{"compound": "Mg3LaY2Ir3", "space_group": "Amm2", "system": "(010) surface, 6.3 Å film", "method": "HSE12", "density of states within about 0.2 eV of the Fermi level [states/eV per atom]": 0.372}
{"compound": "hexagonal InNiY", "space_group": "P-62m", "system": "(10-10) slab, 19.1 Å thin film", "method": "r2SCAN+rVV10", "density of states within about 0.2 eV of the Fermi level [states/eV per atom]": 0.773}